{"formula": "BaTaO2N", "sg": "Pmc21", "xc": "GLLB-SC", "calculated GLLB-SC direct–fundamental gap difference [eV]": 0.00}
{"formula": "BaMgTiTe4", "sg": "I-4", "xc": "GLLB-SC", "calculated GLLB-SC direct–fundamental gap difference [eV]": 0.00}
{"formula": "Zr3Pt4Sb4", "sg": "P-43m", "xc": "GLLB-SC", "calculated GLLB-SC direct–fundamental gap difference [eV]": 0.21}
{"formula": "Cs3YBi2Se6", "sg": "C2/m", "xc": "GLLB-SC", "calculated GLLB-SC direct–fundamental gap difference [eV]": 0.01}